Ag2SnGeS4 (No. 31)
functional: r2SCAN
slope of the CB edge energy vs. temperature at T = 300 K in a fixed cell: -0.55 meV/K
CBM ZPR (fixed lattice): -79 meV
CBM renormalization at 300 K without thermal expansion: -200 meV

Ag2AlBS4 (No. 82)
functional: r2SCAN
slope of the CB edge energy vs. temperature at T = 300 K in a fixed cell: -0.18 meV/K
CBM ZPR (fixed lattice): -50 meV
CBM renormalization at 300 K without thermal expansion: -84 meV

ilmenite-type MgGeO3 (R-3)
functional: r2SCAN
VBM shift per unit temperature at 300 K excluding lattice expansion: 0.45 meV/K
VBM ZPR (fixed lattice): 389 meV
VB edge energy shift ΔE_v at 300 K excluding lattice expansion: 451 meV

W2SeS3 (No. 6)
functional: r2SCAN
slope of the CB edge energy vs. temperature at T = 300 K in a fixed cell: -0.18 meV/K
CBM ZPR (fixed lattice): -29 meV
CBM renormalization at 300 K without thermal expansion: -64 meV

MgCd3Te4 (No. 38)
functional: r2SCAN
slope of the CB edge energy vs. temperature at T = 300 K in a fixed cell: -0.18 meV/K
CBM ZPR (fixed lattice): -18 meV
CBM renormalization at 300 K without thermal expansion: -64 meV

HfZrO4 (No. 65)
functional: r2SCAN
slope of the CB edge energy vs. temperature at T = 300 K in a fixed cell: -0.22 meV/K
CBM ZPR (fixed lattice): -263 meV
CBM renormalization at 300 K without thermal expansion: -291 meV

Fe2TiSi (Fm-3m)
functional: r2SCAN
VBM shift per unit temperature at 300 K excluding lattice expansion: 0.06 meV/K
VBM ZPR (fixed lattice): 22 meV
VB edge energy shift ΔE_v at 300 K excluding lattice expansion: 31 meV

1T-HfS2
functional: r2SCAN
VBM shift per unit temperature at 300 K excluding lattice expansion: 0.09 meV/K
VBM ZPR (fixed lattice): 67 meV
VB edge energy shift ΔE_v at 300 K excluding lattice expansion: 79 meV

La3CuSiSe7 (No. 173)
functional: r2SCAN
slope of the CB edge energy vs. temperature at T = 300 K in a fixed cell: -0.16 meV/K
CBM ZPR (fixed lattice): -41 meV
CBM renormalization at 300 K without thermal expansion: -75 meV

Na3LaNd2Te6 (No. 12)
functional: r2SCAN
slope of the CB edge energy vs. temperature at T = 300 K in a fixed cell: -0.15 meV/K
CBM ZPR (fixed lattice): -35 meV
CBM renormalization at 300 K without thermal expansion: -65 meV

CuAl3As2Se2 (No. 115)
functional: r2SCAN
slope of the CB edge energy vs. temperature at T = 300 K in a fixed cell: -0.21 meV/K
CBM ZPR (fixed lattice): -41 meV
CBM renormalization at 300 K without thermal expansion: -84 meV

BiSiTe3 (No. 162)
functional: r2SCAN
VBM shift per unit temperature at 300 K excluding lattice expansion: 0.03 meV/K
VBM ZPR (fixed lattice): 16 meV
VB edge energy shift ΔE_v at 300 K excluding lattice expansion: 22 meV